Q: What does HISS give for Co2CuAl in I4/mmm, #139 (remark: doubtful: the cell isn't fully relaxed)?
A: The volume is 12.6 Å³/atom.

Q: What does DFT (r2SCAN) give for ordered GaSe0.75S1.25 in P1, #1 (+1.2% isotropic strain within the (001) plane)?
A: The energy relative to the unstrained cell is 1.115 meV/atom and the mean in-plane stress, positive in tension is 0.605 GPa.

Q: What does hybrid DFT (HSE06) give for Cs2RbKI4 in Cmmm?
A: The transverse speed of sound in a polycrystal is 1.171 km/s and the elastic Debye temperature is 102.3 K.

Q: What does DFT (PBEsol) give for VMo in Imma, #74?
A: The lowest optical phonon at the zone centre (negative if imaginary) is 203.7 cm⁻¹, the electron-phonon coupling constant λ is 0.290 and the electrons' mean free path at 300 K is 10.94 nm.

Task: estimate the HSE06@PBE result for Ga2BP3 in I-4m2.
Answer: calculated band gap 1.39 eV

Q: What does CHGNet 0.3.0 (machine-learned potential) give for La4AlGa3 in Cm (remark: doubtful: it relaxed to a cell whose proportions differ from the given one's by over 8%)?
A: The lowest optical phonon at the zone centre (negative if imaginary) is 34.59 cm⁻¹.

Q: What does r2SCAN+D3(BJ) give for WMo3SSe7 in P3m1, #156 (remark: without LO-TO splitting)?
A: The highest zone-center phonon frequency is 437 cm-1.

Q: What does vdW-DF give for BaSrNBr in R3m?
A: The mean electron effective mass is 0.29 m_e.

Q: What does PET-MAD-S 1.6 (machine-learned potential) give for Al3InSe4 in Pm-3m?
A: The volume is 21.3 Å³/atom.

Q: What does AM05 give for CrAu3 in Pm-3m, #221?
A: The volume is 16.5 Å³/atom.

Q: What does DFT (r2SCAN) give for ordered Sn0.375Ge0.25Si0.375 in P3m1, #156 (at a pressure of 1.5 GPa)?
A: The change in volume is -2.353 %.

Q: What does DFT (PBEsol) give for Ca4Pt in P2/m?
A: The formation energy is -0.40 eV/atom.